First-principles data

Calculations on As on N's site next to interstitial H in wurtzite GaN [P63mc] (charge +1, Cs symmetry) with HSE06 at r2SCAN's lattice yield a bond length H-N (at the defect, 72-site cell, one k-point) of 1.029 Å.
Calculations on a H–C defect pair (H_i–C_Si) in β-Si3N4 [P6_3/m] (charge +1, C1 symmetry) with RPBE at r2SCAN's lattice yield a bond length H-N (at the defect) of 1.014 Å, a distance H···N (to the nearest acceptor that the defect's H faces) of 1.994 Å and a mean distance from C to 3 N neighbours (for the defect's C) of 1.398 Å.
Calculations on a H–vacancy defect pair (H_i–Vac_B) in h-BN (at the measured lattice, charge -1, C2v symmetry) with RPBE yield a bond length H-N (at the defect) of 1.027 Å and a distance H···N (to the nearest acceptor that the defect's H faces) of 1.832 Å.